First-principles data

formula  space group  method  remark  result  experimental value
monoclinic CdSe2O5  C2/c  HSE06  -  electronic permittivity 3.36; refractive index 1.83; birefringence 0.234; reflectance below the gap 0.086; electronic polarisability 12.8 Å³ per formula unit  -
monoclinic AgFe(SeO4)2  C2/m  r²SCAN+U and HSE06  -  electronic permittivity 3.46; ionic permittivity 6.90; refractive index 1.86; birefringence 0.063; reflectance below the gap 0.091; electronic polarisability 17.7 Å³ per formula unit  -
trigonal AlGeP  P3m1  HSE06  -  electronic permittivity 9.45; refractive index 3.07; birefringence 0.061; reflectance below the gap 0.259; electronic polarisability 11.3 Å³ per formula unit  -
orthorhombic MgV2O6 (magnesium metavanadate)  Amm2  HSE06  -  electronic permittivity 3.16; refractive index 1.78; birefringence 0.408; reflectance below the gap 0.079; electronic polarisability 13.3 Å³ per formula unit  -
trigonal NiGeIrO6  P-31c  HSE06  -  electronic permittivity 8.64; refractive index 2.94; birefringence 0.437; reflectance below the gap 0.242; electronic polarisability 15.9 Å³ per formula unit  -
CoFeO(BO3) warwickite  Pnma  HSE06  -  electronic permittivity 4.20; refractive index 2.05; birefringence 0.041; reflectance below the gap 0.118; electronic polarisability 8.41 Å³ per formula unit  -
orthorhombic La2OS2  Pnma  HSE06  -  electronic permittivity 5.27; refractive index 2.30; birefringence 0.108; reflectance below the gap 0.155; electronic polarisability 16.4 Å³ per formula unit  -
monoclinic La5O2NS4  C2/m  HSE06  -  electronic permittivity 5.54; refractive index 2.35; birefringence 0.090; reflectance below the gap 0.163; electronic polarisability 38.3 Å³ per formula unit  -
orthorhombic RhF4 (rhodium(IV) fluoride)  Fdd2  PBEsol+U  -  electronic permittivity 3.63; ionic permittivity 1.32; refractive index 1.90; birefringence 0.237; reflectance below the gap 0.097; electronic polarisability 7.17 Å³ per formula unit  -
triclinic LiHC2O2  P-1  r2SCAN  -  electronic permittivity 2.65; ionic permittivity 1.75; refractive index 1.63; birefringence 0.292; reflectance below the gap 0.057; electronic polarisability 4.96 Å³ per formula unit  -
orthorhombic BaLaON  Pca21  r2SCAN  -  electronic permittivity 4.94; ionic permittivity 10.7; refractive index 2.22; birefringence 0.064; reflectance below the gap 0.144; electronic polarisability 12.7 Å³ per formula unit  -
monoclinic TiO(SeO4)  C2/c  r2SCAN  has imaginary modes  electronic permittivity 4.09; refractive index 2.02; birefringence 0.255; reflectance below the gap 0.114; electronic polarisability 11.1 Å³ per formula unit; highest polar longitudinal frequency 1033 cm-1  -
anapaite (Ca2Fe(PO4)2·4H2O)  -  HSE06  -  electronic permittivity 2.61; refractive index 1.62; birefringence 0.041; reflectance below the gap 0.056; electronic polarisability 19.5 Å³ per formula unit  refractive index = 1.613 (anapaite, at 589 nm, single listed index)
spinel zinc manganese oxide  -  r²SCAN+U and HSE06  -  electronic permittivity 4.52; ionic permittivity 6.16; refractive index 2.13; birefringence 0.254; reflectance below the gap 0.130; electronic polarisability 9.77 Å³ per formula unit  refractive index = 2.1 (hetaerolite, at 589 nm, along c)
monoclinic MnSnGeO5  C2/c  HSE06  -  electronic permittivity 3.57; refractive index 1.89; birefringence 0.060; reflectance below the gap 0.095; electronic polarisability 10.8 Å³ per formula unit  -
marcasite LiO2  Pnnm  r²SCAN and HSE06  -  electronic permittivity 2.74; ionic permittivity 3.94; refractive index 1.66; birefringence 0.134; reflectance below the gap 0.061; electronic polarisability 2.35 Å³ per formula unit  -